At the r2SCAN level, neutral zinc on the copper site (site 2 of 2) in orthorhombic Al3ZnCu4 (space group Pmma, No. 51) (simulation box of 32 atoms) shows a DOS within ~0.4 eV of E_F of 0.191 states/eV per atom.
According to PBEsol, C49 TiSi2 (space group Cmcm, No. 63) has a DOS within ~0.4 eV of E_F of 0.284 states/eV per atom.
According to optB88-vdW, monoclinic Nb2Ta6CN3 (space group P2/m, No. 10) has a DOS within ~0.4 eV of E_F of 0.411 states/eV per atom.
At the r2SCAN level, a neutral oxygen vacancy (site 2 of 3) in orthorhombic Ta2SrNaO6 (space group Cmmm, No. 65) (simulation box of 30 atoms) shows a DOS within ~0.4 eV of E_F of 0.223 states/eV per atom.
According to PBEsol, substitutional fluorine on the oxygen site in cubic OsTiSr2O6 (space group Fm-3m, No. 225) (on 1 of 18 sublattice sites) has a DOS within ~0.4 eV of E_F of 0.425 states/eV per atom.
At the SCAN+rVV10 level, substitutional scandium on the zirconium site (3-fold site) in AlZr3C2 MAX phase (with 16.7% scandium) shows a DOS within ~0.4 eV of E_F of 0.344 states/eV per atom.
According to HSE06, a neutral Pt vacancy in ScPtPd2 (space group P4/mmm) (32-atom cell) has a DOS within ~0.4 eV of E_F of 0.437 states/eV per atom.
According to PBEsol, a neutral strontium vacancy in rhombohedral RuSr3O6 (space group R-3, No. 148) (simulation box of 40 atoms) has a DOS within ~0.4 eV of E_F of 0.452 states/eV per atom, a spin polarization P close to the Fermi level of 64.24 %, a total spin magnetic moment of the cell of 6 Bohr magnetons and a largest atomic spin magnetic moment of 0.882 Bohr magnetons.
According to r2SCAN, cubic Ru4PrP12 (space group Im-3, No. 204) has a DOS within ~0.4 eV of E_F of 0.457 states/eV per atom, a spin polarization P close to the Fermi level of 50.01 % and a largest atomic spin magnetic moment of 2.030 Bohr magnetons.
According to r2SCAN+D3(BJ), substitutional ruthenium on the tantalum site in 2H-TaSe2 (space group P63/mmc, No. 194) (on 1 of 8 sublattice sites) (remark: doubtful: the cells may be in different spin or electronic states, so their differences needn't come from the stated change) has a DOS within ~0.4 eV of E_F of 0.279 states/eV per atom, a spin polarization P close to the Fermi level of -20.98 %, a total spin magnetic moment of the cell of 4.004 Bohr magnetons and a largest atomic spin magnetic moment of 0.456 Bohr magnetons.
According to HSE06, substitutional magnesium on the tin site (4-fold site) in tetragonal BiSn3Pd4Ba2 (space group P-4m2, No. 115) (on 1 of 9 sublattice sites) has a DOS within ~0.4 eV of E_F of 0.397 states/eV per atom.
According to LDA, Mn substituting for Pt in L10 CoPt (space group P4/mmm) (25% Mn) has a DOS within ~0.4 eV of E_F of 1.561 states/eV per atom, a spin polarization P close to the Fermi level of 1.87 %, a total spin magnetic moment of the cell of 7.781 Bohr magnetons and a largest atomic spin magnetic moment of 2.513 Bohr magnetons.